Within r2SCAN ΔSCF on r2SCAN+rVV10 geometries, a surface Si atom (bonded to 3 Si, and to O of the adsorbate; 0.3 Å below the adsorbate-free surface's top heavy atom) beside intact adsorbed AlMe2(OiPr) on bare Si(100), with buckled dimers (p(2×2)) (coverage 0.85 per nm²) (remark: its lab check passed, but had no case like this; at best metastable, as a reacted form is lower) is found to have a core-level Si 2p3/2 binding energy (from the vacuum level of the adsorbate-free surface, calibrated to one measured line) of 105.12 eV, a core-level Si 2p3/2 binding-energy shift (relative to the substrate's own line) of 0.87 eV, an initial-state part of the Si 2p3/2 shift (relative to the substrate's own line) of 0.66 eV and a final-state (screening) part of the Si 2p3/2 shift (relative to the substrate's own line) of 0.21 eV.
A surface Si atom (bonded to 4 Ni and Si, and to Cl of the adsorbate; level with the adsorbate-free surface's top heavy atom; one of 2 alike) beside intact adsorbed TiCl4 on clean NiSi(010) surface (indexed in Pnma with b as the shortest axis) (adsorbed at a surface density of 0.89 × 10¹⁴ per cm²) was studied in RPBE ΔSCF on r2SCAN+rVV10 geometries (remark: its lab check passed, but had no case like this; the thin slab distorts; the surface is metastable, as it has a lower form; may be in another magnetic state; at best metastable, as a reacted form is lower), where its core-level Si 2p3/2 binding energy (from the Fermi level, calibrated to one measured line) equals 99.93 eV and its core-level Si 2p3/2 binding-energy shift (relative to the substrate's own line) equals 0.25 eV.
A Si atom (in C6H15O3Si; bonded to 3 O, and to O of the surface) of the adsorbed product of the step O-H* + Si(OEt)4 → O-Si(OEt)3* + EtOH on hydroxylated (0001) surface of α-Al2O3 with a bridging OH density of 15.3 nm⁻² (adsorbed at a surface density of 0.73 × 10¹⁴ per cm²) was studied in r2SCAN ΔSCF on r2SCAN+rVV10 geometries (remark: its lab check passed, but had no case like this; the product may have lower forms), where its core-level Si 2p3/2 binding energy (from the vacuum level of the adsorbate-free surface, calibrated to one measured line) equals 106.82 eV.
Within r2SCAN ΔSCF on r2SCAN+rVV10 geometries, a Si atom (in H5HfO3Si; bonded to 3 H and O) of the adsorbed product of the step Hf-O-H* + SiH3(NiPr2) → Hf-O-SiH3* + HNiPr2 (earlier: HfCl4 binds at O-H and loses Cl as HCl, then H2O replaces the grafted group's Cl with OH, releasing HCl (three times)) on silanol-terminated SiO2 (α-cristobalite, (101) face) with 4.9 single ≡Si–OH sites per nm² (adsorbed at a surface density of 0.61 × 10¹⁴ per cm²) (remark: its lab check passed, but had no case like this; the product may have lower forms) is found to have a core-level Si 2p3/2 binding energy (from the vacuum level of the adsorbate-free surface, calibrated to one measured line) of 107.11 eV, a core-level Si 2p3/2 binding-energy shift (relative to the substrate's own line) of -1.53 eV, an initial-state part of the Si 2p3/2 shift (relative to the substrate's own line) of -1.67 eV and a final-state (screening) part of the Si 2p3/2 shift (relative to the substrate's own line) of 0.14 eV.
Within r2SCAN ΔSCF on r2SCAN+rVV10 geometries, a surface Si atom (bonded to H, 3 Co and 2 Si; level with the adsorbate-free surface's top heavy atom) beside reacted trisilylamine (split into H7NSi3 (on Co and Si), H (on Co) and H (on Co and Si)) on adsorbate-free (111) surface of CoSi2 with Si/Co/Si as its top three atomic layers (adsorbed at a surface density of 0.91 × 10¹⁴ per cm²) (remark: its lab check passed, but had no case like this; other products may be lower) is found to have a core-level Si 2p3/2 binding energy (from the Fermi level, calibrated to one measured line) of 99.19 eV, a core-level Si 2p3/2 binding-energy shift (relative to the substrate's own line) of -0.20 eV, an initial-state part of the Si 2p3/2 shift (relative to the substrate's own line) of -0.04 eV and a final-state (screening) part of the Si 2p3/2 shift (relative to the substrate's own line) of -0.16 eV.
Within PBEsol ΔSCF on r2SCAN+rVV10 geometries, a surface Si atom (bonded to 2 Si and 4 Ti, and to Hf of the adsorbate; level with the adsorbate-free surface's top heavy atom) beside intact adsorbed HfCp(NMe2)3 on clean (001) face of TiSi2 in the C54 structure (adsorbed at a surface density of 0.64 × 10¹⁴ per cm²) (remark: its lab check passed, but had no case like this; the thin slab distorts; the surface is metastable, as it has a lower form; partly dissociated, with a bond stretched by over 18%) is found to have a core-level Si 2p3/2 binding energy (from the Fermi level, calibrated to one measured line) of 99.10 eV and a core-level Si 2p3/2 binding-energy shift (relative to the substrate's own line) of -0.06 eV.
Within PBEsol ΔSCF on r2SCAN+rVV10 geometries, a Si atom (in C3H9Si; bonded to 3 C, and to N of the surface) of the adsorbed product of the step N-H* + SiMe3(NMe2) → N-SiMe3* + HNMe2 on NH2/NH-terminated β-Si3N4(10-10) with 4.5 NH2 nm⁻² and 4.5 NH nm⁻² (adsorbed at a surface density of 0.76 × 10¹⁴ per cm²) (remark: its lab check passed, but had no case like this; the product may have lower forms) is found to have a core-level Si 2p3/2 binding energy (from the vacuum level of the adsorbate-free surface, calibrated to one measured line) of 105.03 eV and a core-level Si 2p3/2 binding-energy shift (relative to the substrate's own line) of -0.42 eV.